PBEsol + defect scattering theory gives boron displaced off-center from the nickel lattice site in NiSi (Pnma, no. 62) (remark: not checked against measurements) a direction-averaged residual resistivity per atomic percent in the dilute limit of 30.0 μΩ cm per at.%.